Computed values

- NbTiSi2 (niobium titanium silicide) in Pmn2_1: LAK density of states within about 0.2 eV of the Fermi level 0.479 states/eV per atom
- intermetallic Ca2MgPd2 in Immm, biaxial ε_∥ = +0.8%, (001) plane: PBEsol density of states within about 0.2 eV of the Fermi level 0.420 states/eV per atom, energy relative to the unstrained cell 1.104 meV/atom, mean in-plane stress, positive in tension 0.967 GPa
- CrSnO2 in P63/mmc, +0.75% biaxial strain in the (11-20) plane: LDA (remark: doubtful: the average over energy may be far from the value at the Fermi level itself, and can even change the other way) density of states within about 0.2 eV of the Fermi level 0.151 states/eV per atom, spin polarisation near the Fermi level 34.22 %
- rock-salt ScP in Fm-3m: optB88-vdW density of states within about 0.2 eV of the Fermi level 0.124 states/eV per atom
- intermetallic BaPtGa in P-6m2: HSE06 density of states within about 0.2 eV of the Fermi level 0.596 states/eV per atom, mean Fermi velocity 5.343 10⁵ m/s
- WC-type ZrSe in P-6m2: GFN1-xTB (tight binding) density of states within about 0.2 eV of the Fermi level 2.110 states/eV per atom, mean Fermi velocity 0.561 10⁵ m/s
- MAX-phase Ta2GaC, under uniaxial strain of +1.2% in the [1-100] direction: r2SCAN+SOC density of states within about 0.2 eV of the Fermi level 0.392 states/eV per atom, energy relative to the unstrained cell 1.657 meV/atom, uniaxial stress, positive in tension 3.041 GPa
- Cu2SnTe3 (copper tin telluride) in Imm2, biaxial ε_∥ = +2%, (010) plane: r2SCAN+SOC density of states within about 0.2 eV of the Fermi level 0.111 states/eV per atom, energy relative to the unstrained cell 6.630 meV/atom, mean in-plane stress, positive in tension 1.813 GPa